DFT results

At the r2SCAN+rVV10 level, ZnInGaO<sub>4</sub> (P2<sub>1</sub>/m, #11) shows a net magnetic moment of 0.00 μB/atom.
At the r2SCAN level, Zr<sub>5</sub>Al<sub>3</sub> (I4/mcm, #140) shows a mean energy of a set of vacancies of 2.32 eV.
At the r2SCAN+rVV10 level, pyrochlore Lu2Hf2O7 (Fd-3m) shows a density of 9.86 g/cm³, an energy above competing phases of 88 meV/atom and a cohesive energy of 7.68 eV/atom. Experiment gives Lu2Hf2O7 (disordered fluorite, Fm-3m) a density of 9.4 g/cm³ (approximate value).
According to r2SCAN, Tb<sub>3</sub>InS(103) (Pnma, #62) (remark: on (103), with the saddle 0.48 eV below the gas) has a barrier to splitting gaseous NH3 in r2SCAN of 0.00 eV.
At the r2SCAN level, Fe<sub>2</sub>TiGa(210) (Fm-3m, #225) (remark: perhaps lowered by a distortion) shows a surface energy of 1.87 J/m2.
At the HSE06 with spin-orbit coupling where it matters, over all directions level, Pr<sub>2</sub>Sn<sub>2</sub>O<sub>7</sub> (Fd-3m, #227) (remark: without spin-orbit coupling) shows a mean electron effective mass of 0.34 m_e.
According to r2SCAN+rVV10, Ba<sub>3</sub>InSe<sub>4</sub>Cl (I4/mcm, #140) has a shear modulus of 22 GPa and a Young's modulus of 56 GPa.
According to r2SCAN+rVV10, Sc<sub>2</sub>HfS<sub>4</sub> (Cmmm, #65) has a net magnetic moment of 0.00 μB/atom.